First-principles data

(100)-oriented tetragonal Nb4MoSb4 surface (space group I4/m), Sb-terminated, with Nb beneath / r²SCAN / surface energy per unit area 0.97 J/m2
half-Heusler HfIrSb (space group F-43m), (110) surface, ending in HfIrSb over HfIrSb / r²SCAN / surface energy per unit area 1.80 J/m2
(10-11)-oriented rhombohedral Zr5C3N2 surface (space group R-3m), terminated by a half layer of Zr, with N, Zr and C beneath / r²SCAN / surface energy per unit area 3.02 J/m2
(100)-oriented tetragonal Rh2TeO6 surface (space group P42/mnm), terminated by 3 O, with Rh2Te beneath / r²SCAN / surface energy per unit area 1.52 J/m2
(101)-oriented tetragonal MgP2 surface (space group P43212), MgP-terminated, with P beneath / r²SCAN / surface energy per unit area 0.85 J/m2
(001)-oriented orthorhombic BaYAgSe3 surface (space group Cmcm), terminated by a half layer of BaAgSe, with Se beneath / r2SCAN+rVV10 / surface energy per unit area 0.76 J/m2
Ag2P2O7 (space group C2/m), (11-1) surface, ending in O over O / r²SCAN / surface energy per unit area 0.48 J/m2
(11-21)-oriented trigonal Ge2Sb2S5 surface (space group P-3m1), terminated by a half layer of S, with Sb, S and Ge beneath / r2SCAN+rVV10 / surface energy per unit area 0.35 J/m2
Ag2ZrF6 (space group P42/mnm), (001) surface, ending in Ag over 2 F / r²SCAN / surface energy per unit area 0.22 J/m2
(001)-oriented monoclinic HfTeO5 surface (space group C2/c), terminated by a half layer of Te, with O beneath / r²SCAN / surface energy per unit area 1.22 J/m2
(001)-oriented cristobalite-type GeO2 surface (space group P41212), O-terminated, with Ge beneath / r²SCAN / surface energy per unit area 1.75 J/m2
SrYCuSe2S (space group Cmcm), (001) surface, ending in half a plane of SrCuS over Se / r²SCAN / surface energy per unit area 0.64 J/m2
(10-12)-oriented trigonal CaMg2As2 surface (space group P-3m1), terminated by a half layer of Ca, with Mg beneath / r²SCAN / surface energy per unit area 0.80 J/m2
(011)-oriented orthorhombic FeVO4 surface (space group Cmcm), terminated by 3 O, with O beneath / r2SCAN+U / surface energy per unit area 0.59 J/m2
(010)-oriented orthorhombic Mg2GaSbN4 surface (space group Pmn21), Mg2N2-terminated, with GaSbN2 beneath / r²SCAN / surface energy per unit area 1.33 J/m2
(210)-oriented cubic Mg3ZnO4 surface (space group P-43m), terminated by a half layer of Mg, with 2 O beneath / r²SCAN / surface energy per unit area 1.93 J/m2